| compound | space group | system | functional | remark | isotropic component of the ⁵⁷Fe A tensor [MHz] | iron-57 axial hyperfine constant (A∥ − A_iso)/2 [MHz] |
|---|---|---|---|---|---|---|
| β-gallium sesquioxide | C2/m, monoclinic | complex formed by a Fe-on-Ga substitution and a Zn-on-Ga substitution, charge +2, spin 3, on the Ga site with 4 O at a mean 1.84 Å and the Ga site with 6 O at a mean 2.00 Å, about C1 symmetry, nucleus: Fe with 6 O at 1.78 to 2.16 Å, part of the defect and with the most spin | r2SCAN on HSE06 geometries | transition-metal guests' couplings missed their lab check; the ground state is unsure; the orbital term is left out, and may be large | -8.86 | 2.49 |
| 3C-SiC | F-43m | Fe on Si's site, 3C polytype, charge +2, spin 1, about Td symmetry, nucleus: Fe with 4 C at 1.91 Å, part of the defect and with the most spin | DD-PBE0 on HSE06 geometries | transition-metal guests' couplings missed their lab check; may be spin-contaminated; the orbital term is left out, and may be large | -8.35 | 0.00 |